DFT results

[HSE] Li2Ba3Zr(PO4)4 in P-1: calculated band gap = 5.5 eV